DFT results

NV⁻ in diamond with back Ge, 1.1% ¹³C by PBE (216 sites) and PyCCE => nuclear memory count per defect centre 0.373, Ramsey coherence time T_2* 1.55 µs, Hahn-echo T2 0.902 ms